Simulation summary

## FePd<sub>6</sub>Bi [Fm-3m, cubic]
r²SCAN results
shear modulus: 57 GPa
Young's modulus of elasticity: 153 GPa

## NiPt<sub>3</sub>Ga [Cmcm, orthorhombic]
r²SCAN results
shear modulus: 74 GPa
Young's modulus of elasticity: 200 GPa